- bixbyite In2O3 (Ia-3), Sc on In's site, charge +1, spin 1/2, on the In site with 6 O at a mean 2.19 Å, about C1 symmetry, nucleus: In with 6 O at 2.14 to 2.35 Å, 2.35 Å from the atom with the most spin, mean of 2 alike: PBEsol on HSE06 geometries (remark: the isotropic part lacks core polarization) ¹¹⁵In isotropic hyperfine constant -49.3 MHz, axial hyperfine parameter b for indium-115 (with A∥ = a + 2b) 1.39 MHz